Computed values

| crystal | space group | method | remark | result |
|---|---|---|---|---|
| BiCr$_{2}$TaO$_{8}$ | Cmmm | r2SCAN+U | - | formation energy -2.19 eV per atom |
| SrNiGaGe2 | I-4m2 | DFT (r2SCAN) | - | highest NQR line (Ge) 6.20 MHz |
| AgCuP$_{2}$O$_{6}$ | C2/c | DFT (r2SCAN) | elastically unstable | elastic constant (C46) -14.6 GPa |
| Mg$_{2}$AgAl | Amm2 | DFT (r2SCAN) | - | formation energy -0.09 eV per atom |